| Crystal | Symmetry | System | Method | Remark | Result |
|---|---|---|---|---|---|
| clean (100) surface of MgO | - | C atom (bonded to O and Mo; one of 5 alike) of intact adsorbed Mo(CO)6, coverage 0.71 per nm² | r²SCAN ΔSCF on r²SCAN+rVV10 geometries | its lab check passed, but had no case like this; a bond of the surface opens; less sure, as electrons probably drifted into a level that the hole pulls down | BE(C 1s) relative to E_vac of the surface prior to adsorption (single-line experimental calibration) 291.11 eV |
| a-In-Zn-O (cation ratio In:Zn = 2:1) | - | O atom (bonded to 3 In and 1 Zn; 3.80 Å from the defect) at an O vacancy with one H 2.5 Å away (charge -1; as H on metal; the missing O was bonded to 4 In; the metals nearest to the vacant site are In at 1.6 Å, In at 1.9 Å, In at 2.4 Å, In at 2.6 Å and Zn at 3.6 Å) | HSE06 on r²SCAN geometries | such values missed their lab check; a learned potential made the glass; it may ionize in a larger cell; metals trap two of the electrons, and in HSE06 such forms are almost never as stable as charge +1; the sign means little, as η is near 1 | ¹⁷O QCC (C_Q) 2.79 MHz |
| Hf1 O4 Si1 | I4_1/amd | F_O-N_O pair, charge +1, spin 1/2, about Cs symmetry, nucleus: N with 1 Si at 1.74 Å and 2 Hf at 2.19 to 2.28 Å, part of the defect and with the most spin | HSE06 hybrid DFT | - | p-orbital spin population in the atom's PAW sphere 0.541 electrons |
| amorphous Ga-Zn oxide (Ga:Zn = 2:1) | - | Zn atom (bonded to 4 O; 3.94 Å from the defect) at an O vacancy (charge +2; the missing O was bonded to 2 Ga and 1 Zn; nearest metals Zn at 1.9 Å, Ga at 2.5 Å, Ga at 2.8 Å, Ga at 2.8 Å and Ga at 3.2 Å) | r2SCAN meta-GGA | not checked against measurements; a learned potential made the glass; without the cell's charged background, about 0.2 eV higher per unit of positive charge; with the core hole its sign may differ | Zn 1s binding energy shift without final-state effects, relative to the Zn average in the defect-free film 0.69 eV; Zn 1s binding energy shift in the initial-state approximation, relative to the same atom without the defect 0.25 eV |
| reaction Rh(C2H4)2(Cp)* → Rh(C2H4)2* + (Cp)* on Rh(111) precovered with 1.3 (Cp) per nm² | - | 1.57 nm² cell | RPBE//rev-vdW-DF2 | the path may rise further; any barrier to entering the layer is left out; only an estimate, as no saddle converged | saddle-point energy with respect to the gaseous reactant 1.13 eV |
| zero-bias junction of w-Al0.75Y0.25N(0001) with N-terminated ZrN(111) on both sides | - | 8 cation planes thick, ordered alloy with zigzag chains of the rarer cation, rock-salt ZrN strained to fit the film, single domain, at the interface that the polarization points away from | r²SCAN+rVV10 | not checked against measurements; an electrode reconstructed; an interface reacted; the film reconstructed here | d(outermost film cations–first electrode plane) 3.24 Å; first-layer buckling of the electrode 0.37 Å; Bader charge summed over the near half of the electrode, per interface area 2.27 e/nm²; ⟨q_Bader⟩ of the film's outermost N atoms -2.11 e; maximum vertical offset Δz of the film's N from its outermost cations (positive toward the electrode) 0.37 Å |
| Si30C10O55H30 supercell representing OSG (SiCOH) with 1 terminal methyl per 3 Si | - | reaction Si-O + H2S → Si-SH + H-O of one molecule with one Si-O bond, at one 1.6 Å bond picked as typical, with the attacked Si bonded to 4 O, and the leaving O to 2 Si at an angle of 145° to the bond, in the product | r²SCAN+rVV10 | the glass is a bond-switching model | Bader charge on the attacked Si atom 3.13 e; Bader charge on the leaving O atom -1.49 e; net atomic charge of the molecule's S from Bader analysis -0.65 e; QTAIM charge of the transferred H atom 0.66 e |
| C1 N4 Si2 | Aea2 | Pd_i defect, with the pure elements as reservoirs | HSE06 hybrid DFT | a lower state may be missing; a hybrid suits this metal reservoir poorly; not checked against measurements | formation energy (E_F = E_g/2) 2.23 eV; thermodynamically stable charge state at E_F = E_VBM + E_g/2 0.00 e; formation energy (charge +2, Fermi level at VBM) -1.03 eV; formation energy (charge +1, Fermi level at VBM) -0.15 eV; formation energy (charge 0, Fermi level at VBM) 2.23 eV; formation energy (charge -1, Fermi level at VBM) 6.48 eV |